Simulation summary

crystal, system, theory, remark, result
"hydroxylated α-cristobalite SiO₂(101) (single silanols, 4.9 OH/nm²)", "C atom (in a molecule with no bond to the surface; bonded to H, O and C) of intact adsorbed MeCHO, coverage 0.61 × 10¹⁴ cm⁻²", HSE06 ΔSCF on r2SCAN+rVV10 geometries, "its lab check passed, but had no case like this; at best metastable, as a reacted form is lower; less sure, as electrons probably drifted into a level that the hole pulls down", "core-level C 1s binding energy (from the vacuum level of the adsorbate-free surface, calibrated to one measured line) 294.52 eV"
bare Ru(0001), "C atom (in C5H7CuO2; bonded to H and 2 C, and to Ru of the surface) of the adsorbed product of the step Cu(acac)2 → Cu(acac)* + acac*, coverage 0.99 per nm²", PBEsol ΔSCF on r2SCAN+rVV10 geometries, "its lab check passed, but had no case like this; the product may have lower forms", "core-level C 1s binding energy (from the Fermi level, calibrated to one measured line) 284.14 eV"